Simulation summary

tetragonal SrPbBaBN<sub>3</sub> [I4/mmm] by vdW-DF3-opt1 -> cell volume per atom 18.6 Å³ per atom
gamma-H<sub>4</sub>NI by rev-vdW-DF2 -> cell volume per atom 13.4 Å³ per atom